DFT results

RPBE on rescaled rev-vdW-DF2 geometries gives migration of the O atom from a deeper site toward the Sc-terminated (010) surface of ScSi (cell axes with c < a < b, adsorbed O at 10.3 nm⁻² (6/cell), least-bound atom only, rest left on the surface, outward from its best site 2.15–4.3 Å into the slab to its best site in the top 2.15 Å) (remark: not checked against measurements; a whole plane shifted sideways, so it may depend on the slab's size; the saddle leads to a state with a displaced host atom) an overall classical barrier height (ZPE excluded) of 0.62 eV.